We ran r²SCAN on NiTi3Te6 [R-3] and found that its absolute value of the spin moment μS at the Ni site (SOC included) is 0.73 μ_B and its total spin magnetic moment with spin-orbit coupling is 0.31 μB per formula unit.
When Sr2EuTl3 [#123] is calculated with r²SCAN, the absolute value of the spin moment μS at the Eu site (SOC included) is 6.89 μ_B.
When MnTeS [#10] is calculated with r2SCAN+rVV10, the absolute value of the spin moment μS at the Mn site (SOC included) is 3.36 μ_B, the absolute value of the spin moment μS at the Te site (SOC included) is 0.20 μ_B and the total spin magnetic moment with spin-orbit coupling is 3.16 μB per formula unit.
When Mn2GeTe2F2 [#115] is calculated with r²SCAN, the absolute value of the spin moment μS at the Mn site (SOC included) is 4.26 μ_B.
When Ti2TaCo3 [#123] is calculated with r²SCAN, the absolute value of the spin moment μS at the Ti site (SOC included) is 0.23 μ_B, the absolute value of the spin moment μS at the Ta site (SOC included) is 0.17 μ_B and the total spin magnetic moment with spin-orbit coupling is 3.69 μB per formula unit.
When MnPd2Au3 [#70] is calculated with r²SCAN, the absolute value of the spin moment μS at the Mn site (SOC included) is 4.31 μ_B.
We ran r²SCAN on Ti6PtIn [Pm-3] and found that its absolute value of the spin moment μS at the Ti site (SOC included) is 0.30 μ_B.
When MnTh2N3 [#71] is calculated with r²SCAN, the absolute value of the spin moment μS at the Mn site (SOC included) is 2.37 μ_B.
We ran r2SCAN+rVV10 on RbNaVTe3 [#63] and found that its absolute value of the spin moment μS at the V site (SOC included) is 1.39 μ_B.
When Ti3Ta2Mn3 [#71] is calculated with r²SCAN, the absolute value of the spin moment μS at the Ti site (SOC included) is 0.90 μ_B, the absolute value of the spin moment μS at the Ta site (SOC included) is 0.24 μ_B and the total spin magnetic moment with spin-orbit coupling is 3.34 μB per formula unit.
We ran r2SCAN+U on NaBaNpBr6 [P-31c] and found that its absolute value of the spin moment μS at the Np site (SOC included) is 3.65 μ_B and its total spin magnetic moment with spin-orbit coupling is 3.88 μB per formula unit.
We ran r²SCAN on SrRhOsO6 [P312] and found that its absolute value of the spin moment μS at the Os site (SOC included) is 0.44 μ_B.
When RaSrEuSbO6 [#15] is calculated with r²SCAN, the absolute value of the spin moment μS at the Eu site (SOC included) is 5.88 μ_B and the total spin magnetic moment with spin-orbit coupling is 5.97 μB per formula unit.
When PbGa2NpBr8 [#10] is calculated with r2SCAN+rVV10, the absolute value of the spin moment μS at the Np site (SOC included) is 2.85 μ_B.
When NaPu2Cl6 [#136] is calculated with r2SCAN+rVV10, the absolute value of the spin moment μS at the Pu site (SOC included) is 4.94 μ_B and the total spin magnetic moment with spin-orbit coupling is 10.72 μB per formula unit.
When Ag2BiCl6 [#136] is calculated with r2SCAN+rVV10, the absolute value of the spin moment μS at the Ag site (SOC included) is 0.22 μ_B and the total spin magnetic moment with spin-orbit coupling is 0.98 μB per formula unit.